At the r2SCAN+SOC level, tetragonal Al2SbAs (P4/mmm, #123) shows a cell volume per atom of 21.0 Å³/atom. At the LAK level, cubic Mo3Ru (Pm-3n, #223) shows a cell volume per atom of 15.9 Å³/atom.